First-principles data

HSE06 predicts that Hg3Zn2S2Te3 (Imm2) has a calculated smallest direct gap of 0.542 eV.
MACE-MPA-0 (machine-learned potential) gives Y6NbSe12 (R-3) (remark: without LO-TO splitting) a highest zone-center phonon of 196 cm⁻¹.
PET-OMAD-S (machine-learned potential) predicts that Nb2In (I4/mmm) has an elastic constant C44 of 67.36 GPa, a Poisson's ratio (Hill average) of 0.346, a longitudinal speed of sound in a polycrystal of 4.704 km/s, a transverse speed of sound in a polycrystal of 2.285 km/s and an elastic Debye temperature of 287.2 K.
optB88-vdW gives Bi (I4/mmm) (remark: doubtful) a density of states within about 0.2 eV of the Fermi level of 0.694 states/eV per atom and a mean Fermi velocity of 12.79 10⁵ m/s.